RPBE+D4 predicts that Si substituting for Co at the coincidence interface of B20 CoSi(001) with two sheets of graphene (one antisite atom per 0.77 nm², matched at 4:15 surface cells, rotated by 15°, graphene strained by 0.8% and -3%) (remark: not checked against measurements; an idealized interface, with no sites tried inside the graphene; the interface was relaxed in a higher electronic state) has a segregation energy from a substitutional site in bulk CoSi (negative if bound) (most stable site) of -2.04 eV.
r²SCAN gives Sb occupying Si sites at the coincidence-lattice interface of B20-structured CoSi(001) against N-terminated TiN(111) (area per solute 1.15 nm², supercell with 6:15 surface cells, rotation angle 0°, in-plane strains in TiN of 1.5% and -2.4%) (remark: not checked against measurements; an idealized interface, with no sites tried inside the TiN; r2SCAN probably overstates its magnetism; may not be fully relaxed; the host has moments that may be an artifact; the interface was relaxed in a higher electronic state) a segregation energy from a substitutional site in bulk CoSi (negative if bound) (most stable site) of -1.52 eV.
r²SCAN predicts that substitutional C_Si at the coincidence boundary between B20 CoSi (001) and bcc Ta (110) (areal solute density 1/1.15 nm⁻², commensurate 6:15 surface cells, θ = 1°, ε(Ta) = 2.7%, -3.2%) (remark: not checked against measurements; an idealized interface, with no sites tried inside the Ta; r2SCAN probably overstates its magnetism; a lower structure may exist; a lower, rearranged form isn't counted; may not be fully relaxed; the host has moments that may be an artifact; the interface was relaxed in a higher electronic state) has a segregation energy from a substitutional site in bulk CoSi (negative if bound) (most stable site) of -3.01 eV.